Simulation summary

[r²SCAN] L12 Ni3Ge (Pm-3m), (111) surface: electron work function = 4.91 eV
[HSE06] Mn5O8 (C2/m): theoretical direct gap E_g^dir = 2.66 eV, crystal density = 4.94 g/cm³, decomposition energy (negative if stable) = 19 meV per atom [measured: density 4.85 g/cm³ (monoclinic, 293 K)]
[r²SCAN] LaTiRh (P4/nmm): mean atomic volume = 22.1 Å3/atom
[r²SCAN] barium tetrahydroaluminate (R-3m): E_form = -0.27 eV/atom